First-principles data

HISS gives H at an interstitial site in amorphous In-Ga oxide (In:Ga = 3:1 at. ratio) (180-atom sample no. 5, Fermi level at the conduction band minimum, against ½H2) (remark: a learned potential made the glass; not checked against measurements) a minimum formation energy among the sites for charge +1 of -1.12 eV and a formation energy E_f at the most favorable site for charge -1, with the -1 state restricted to the hydride of 0.56 eV.

HISS gives hydrogen interstitial defect in amorphous In-Ga-Zn oxide of metal composition In:Ga:Zn = 2:2:1 (168-atom sample no. 6, Fermi level at the conduction band minimum, against ½H2) (remark: a learned potential made the glass; not checked against measurements) a formation energy E_f at the most favorable site for charge -1, with the -1 state restricted to the hydride of -0.14 eV.

DD-PBE0 gives hydrogen interstitial defect in amorphous In-Ga-Sn oxide of metal composition In:Ga:Sn = 4:1:1 (155-atom sample no. 4, Fermi level at the conduction band minimum, against ½H2) (remark: a learned potential made the glass; not checked against measurements; includes a lasting rearrangement of the glass) a lowest formation energy over all sites for a hydroxyl next to two trapped electrons at charge -1 of 0.21 eV.

DD-PBE0 gives hydrogen interstitial defect in amorphous In-W-Zn oxide of metal composition In:W:Zn = 3:1:2 (155-atom sample no. 3, Fermi level at the conduction band minimum, against ½H2) (remark: a learned potential made the glass; not checked against measurements) a minimum formation energy among the sites for charge +1 of -0.47 eV and a formation energy E_f at the most favorable site for charge -1, with the -1 state restricted to the hydride of -0.14 eV.

HSE06 (relaxed in HSE06) gives H_i in amorphous InGaZnO4 (168-atom sample no. 5, Fermi level at the conduction band minimum, against ½H2) (remark: a learned potential made the glass; not checked against measurements) a formation energy E_f at the most favorable site for charge -1, with the -1 state restricted to the hydride of 0.43 eV.

HISS predicts that hydrogen interstitial defect in amorphous In-Ga-Mg oxide of metal composition In:Ga:Mg = 1:1:1 (154-atom sample no. 2, Fermi level at the conduction band minimum, against ½H2) (remark: a learned potential made the glass; not checked against measurements) has a minimum formation energy among the sites for charge +1 of -0.19 eV and a formation energy E_f at the most favorable site for charge -1, with the -1 state restricted to the hydride of 0.13 eV.

r2SCAN predicts that hydrogen interstitial defect in amorphous In-Sn-Zn oxide of metal composition In:Sn:Zn = 4:1:1 (150-atom sample no. 5, Fermi level at the conduction band minimum, against ½H2) (remark: a learned potential made the glass; not checked against measurements; the trap may ionise in a larger cell; includes a lasting rearrangement of the glass) has a lowest formation energy over all sites for a hydroxyl next to two trapped electrons at charge -1 of 0.25 eV.

r2SCAN predicts that hydrogen interstitial defect in amorphous In-Hf-Zn oxide of metal composition In:Hf:Zn = 3:1:2 (145-atom sample no. 2, Fermi level at the conduction band minimum, against ½H2) (remark: a learned potential made the glass; not checked against measurements) has a minimum formation energy among the sites for charge +1 of -0.90 eV and a formation energy E_f at the most favorable site for charge -1, with the -1 state restricted to the hydride of 0.80 eV.

r2SCAN gives H at an interstitial site in amorphous In-Si oxide (In:Si = 14:1 at. ratio) (152-atom sample no. 3, Fermi level at the conduction band minimum, against ½H2) (remark: a learned potential made the glass; not checked against measurements; the trap may ionise in a larger cell; includes a lasting rearrangement of the glass) a lowest formation energy over all sites for a hydroxyl next to two trapped electrons at charge -1 of 0.34 eV.

HSE06 (relaxed in HSE06) predicts that oxygen vacancy in amorphous indium–zinc oxide (In:Zn atomic ratio 1:1) (162-atom sample no. 3, Fermi level at the conduction band minimum, against ½O2) (remark: a learned potential made the glass; not checked against measurements) has a minimum formation energy among the sites for charge 0 of 2.23 eV.